## Mo2Nb2TaSi10 (Fmmm, no. 69)
DFT (PBEsol) results
Debye temperature derived from elastic moduli: 664.6 K

## alpha-ThSi2-type LaGe2, arsenic at the germanium position, 1/20 substitution
DFT (r2SCAN) results
unit-cell edge length a: 4.308 Å
c: 15.63 Å
average distance from the dopant site to its 3 nearest neighbors: 2.635 Å
per-atom volume change ΔV/V0: 0.138 %

## V3C(100) surface (Pmmn, no. 59), 4.1 Å slab
hybrid DFT (HSE06) results
calculated Eg: 0.0 eV

## Ni3RhSe8 (P-3m1, no. 164)
HSE06+D3(BJ) results
calculated Eg: 0.0 eV

## Al5CoRu4(101) surface (P4/mmm, no. 123), 11.6 Å slab
N12 results
surface energy γ: 2.9 J/m2

## ZrRuIrAl (F-43m), (110) surface, 4.4 Å film
revTPSS results
work function: 4.2 eV

## In4S2Se3Te (Pm, no. 6), sheet, thickness 1 layer
r2SCAN+D3(BJ) results
cleavage energy Ecl: 0.3 J/m2

## Co9MoTa2(0001) surface (P-3m1, no. 164), 18.6 Å slab
r2SCAN+rVV10 results
surface energy γ: 3.3 J/m2

## BiCu2O4 (C2/c, no. 15), silicon at the bismuth position, 1/4 substitution
DFT (r2SCAN) results
substitution energy: -2.2 eV

## VMgSiO5 (Cc, no. 9), neutral vacancy on the vanadium sublattice, 32-site supercell, all Δμ = 0 relative to the elemental phases
DFT (PBEsol) results
defect formation energy: 7.3 eV

## Sc5PdGa4 (P4/mmm), (110) surface, 4.7 Å film
hybrid DFT (HSE06) results
calculated Eg: 0.0 eV

## BaNiF4 (Cmc21), (010) surface, 7.2 Å film
DFT (PBEsol) results
surface energy γ: 0.3 J/m2

## wolframite WNiO4, sodium at the tungsten position, 1/4 substitution
DFT (r2SCAN) results
remark: not the ground state
unit-cell edge length a: 4.453 Å
lattice parameter b: 5.443 Å
c: 5.104 Å
average distance from the dopant site to its 6 nearest neighbors: 2.228 Å
per-atom volume change ΔV/V0: -2.871 %

## SbSeCl, sheet
mBEEF results
IP: 6.4 eV

## Al6NiRhCo4 (Imm2, no. 44)
PET-OMat-S (machine-learned potential) results
bulk modulus B: 171 GPa

## HfMgAs2(11-20) surface (R3m, no. 160), 9.5 Å slab
DFT (PBEsol) results
density of electronic states g(E) within roughly 0.2 eV on either side of the Fermi level: 0.239 states/eV per atom

## ordered Hf0.6Ti0.4Se2 (C2/m, no. 12)
rVV10 results
lowest zone-centre optic mode frequency (negative when imaginary): -77.88 cm⁻¹

## GaCo3Ti2 (P-3m1, no. 164)
MS-PBEl results
magnetic moment: 0.3 μB per atom

## ordered InSe0.75S0.25, arsenic at the selenium position (site 3 of 3) in a sheet, 1/12 substitution
HISS results
remark: doubtful
electron affinity χ: 5.5 eV

## GaCo12Nb8SiGe2 (P3m1, no. 156)
DFT (r2SCAN) results
volume: 13 Å3/atom

## B20 NiSi(001) surface (P213, no. 198), 6.7 Å slab
MACE-MPA-0 (machine-learned potential) results
surface energy γ: 1.2 J/m2

## FeYGe(100) surface (I4/mmm, no. 139), 6.0 Å slab
hybrid DFT (HSE06) results
remark: doubtful: it includes the strain energy of another functional's geometry
surface energy γ: 1.4 J/m2

## Sc6YSe7S (P1, no. 1), near configuration
HISS results
density of electronic states g(E) within roughly 0.4 eV on either side of the Fermi level: 0.324 states/eV per atom

## Al5Co2 (P63/mmc, no. 194), ruthenium at the cobalt position (12-fold site), 1/8 substitution
hybrid DFT (HSE06) results
density of electronic states g(E) within roughly 0.4 eV on either side of the Fermi level: 0.227 states/eV per atom

## Rh5TiSc2B2 (P4/mbm, no. 127), phosphorus at the boron position, 1/8 substitution
DFT (PBEsol) results
substitution energy: -0.2 eV

## ordered Ga0.25Al0.75As (I-42m, no. 121), tin at the aluminum position (site 1 of 2), 1/15 substitution
DFT (PBEsol) results
calculated maximum gap around the Fermi energy: 1.280 eV
calculated energy gap between occupied and unoccupied states: 0.000 eV
lab value: undoped Ga0.25Al0.75As (alloy, F-43m): band gap 2.0 eV (300 K, indirect, Schottky barrier photoresponse)

## CdZnS2 (Pmn21), (110) surface, 10.2 Å film
hybrid DFT (HSE06) results
surface energy γ: 0.4 J/m2

## ordered CdS0.6Se0.4(010) surface (Cm, no. 8), 8.4 Å slab
DFT (r2SCAN) results
IP: 6.1 eV

## GaPd2Ba(10-10) surface (P63/mmc, no. 194), 7.6 Å slab
hybrid DFT (HSE06) results
remark: doubtful
density of electronic states g(E) within roughly 0.2 eV on either side of the Fermi level: 0.524 states/eV per atom

## Al2FeSc(110) surface (P4/mmm, no. 123), 4.1 Å slab
DFT (PBEsol) results
magnetic moment: 0.5 μB per atom

## Fr3HCl2 (P-3m1, no. 164), rubidium at the francium position (next to 3 Cl and 3 H), 1/12 substitution
DFT (r2SCAN) results
substitution energy: 0.0 eV

## fergusonite TaLuO4 (C2/c, no. 15), sulfur at the oxygen position (3-fold site), 1/16 substitution
LC-ωPBE results
calculated maximum gap around the Fermi energy: 9.830 eV
calculated energy gap between occupied and unoccupied states: 9.830 eV